Computed values

[DFT-LDA] K7TaAs4 (space group Pmn21), neutral missing As atom (VAs) (8-fold site), supercell of 24 atoms: calculated HOMO-LUMO energy gap ΔEHL = 0.091 eV